Simulation summary

RhAsSe3 [C2/m, monoclinic]; GGA-PBE (remark: doubtful: it includes the strain energy of another functional's geometry); energy of formation -0.27 eV/atom
SrCaTi2O6 [I-42m], neutral Sr-on-Ca antisite, 40-atom cell; BLYP; calculated widest gap near the Fermi level 2.227 eV; calculated gap between filled and empty levels 2.227 eV
Rb2SnBr3I3 [Fmm2, orthorhombic]; PBE0; calculated band gap 1.88 eV
Mg2H2O3 [P-3m1, trigonal]; optB88-vdW; calculated band gap 3.83 eV
AlB2-type HfB2, (11-20) surface plane, film thickness 7.8 Å; DFT-LDA (remark: doubtful: it includes the strain energy of another functional's geometry); surface energy 4.19 J/m2
MoTeSe [C2/m, monoclinic], freestanding sheet, 2 layers thick; DFT-LDA; hole mass (harmonic mean over directions) 3.648 m_e
silver iodide AgI [I4/mmm, tetragonal], sulfur atom occupying an iodine lattice site, biaxial ε_∥ = -0.8% on (001), doping level 1/16; GGA-PBE (remark: doubtful: it includes the strain energy of another functional's geometry); substitution energy 0.99 eV
Au-Ag-In compound AuAg3In2 [Pm, monoclinic]; GGA-PBEsol; density of states within about 0.4 eV of the Fermi level 0.292 states/eV per atom
MgZnO2 [C2/m], (010) surface, 7.6 Å film; SevenNet-0 (machine-learned potential); surface energy 1.79 J/m2
ScBC [P6_3/mmc, hexagonal], (11-20) surface plane, film thickness 8.7 Å; r²SCAN; mean distance to the nearest neighbour 1.906 Å; distance between the film's outermost nuclei 7.850 Å; shortest distance between two atoms 1.583 Å
MgZn3S2Te2 [P3m1, trigonal], (11-20) surface plane, film thickness 8.3 Å; PET-OMAD-S+D3(BJ) (machine-learned potential); surface energy 0.56 J/m2
orthorhombic PtSi [Pnma, orthorhombic], (100) surface plane, film thickness 5.6 Å; GGA-PBEsol; density of states within about 0.2 eV of the Fermi level 0.546 states/eV per atom
GaAlAsSb [Pm], neutral As-on-Sb antisite (site 3 of 4), 32-atom cell, from the pure elements; PET-OMat-S (machine-learned potential); defect formation energy -0.35 eV
bcc Tl, (111) surface plane, film thickness 9.2 Å; GGA-PBE (remark: doubtful); surface energy 0.23 J/m2; vs expt.: Tl (phase not stated): mean surface energy = 0.562 J/m² (525 to 559 K)
ordered AlP0.5As0.5 [P3m1, trigonal], (11-20) surface plane, film thickness 4.0 Å; GGA-PBE; mean distance to the nearest neighbour 2.340 Å; distance between the film's outermost nuclei 2.555 Å; shortest distance between two atoms 2.309 Å
ordered ZnS0.5Te0.5 [P3m1, trigonal], (11-20) surface plane, film thickness 4.0 Å; revPBE; electron affinity 2.57 eV